At the r²SCAN+rVV10 with the gap of HSE06, with independent particles level, Cd3CsRbTe4 (Ima2, No. 46) shows a k (film, λ = 248 nm) of 1.80 and a n (film, λ = 248 nm) of 2.47.